Within vdW-DF-cx, ilmenite-type lithium metaarsenate is found to have a theoretical VBM–CBM gap of 3.04 eV.